Simulation summary

HSE06 run on AgCs2Cl7 (space group #139), uniaxial [001] strain of +2.4%, laterally clamped finished: calculated smallest direct gap = 1.867 eV
HSE06 run on MgCdZn4Se2Te4 (space group C222), +1.2% shear strain between [100] and [010] finished: calculated smallest direct gap = 2.063 eV